First-principles data

| Compound | Space group | Case | Theory | ²⁷Al nuclear quadrupole coupling constant (NQCC) [MHz] | Voronoi spin population of the atom [electrons] |
|---|---|---|---|---|---|
| sapphire (aluminium oxide) | - | silicon-nitrogen pair (Si_Al–N_O), charge +1, spin 1/2, about C1 symmetry, nucleus: Al with 5 O at 1.82 to 1.99 Å and 1 N at 2.16 Å, 2.16 Å from the atom with the most spin | r2SCAN on HSE06 geometries | 3.70 | 0.013 |
| wurtzite AlN | P63mc | Li on Al's site next to Ti on Al's site, charge -2, spin 1/2, about Cs symmetry, nucleus: Al with 4 N at 1.85 to 1.90 Å, 3.21 Å from the atom with the most spin, mean of 2 alike | PBEsol on HSE06 geometries | -2.77 | 0.006 |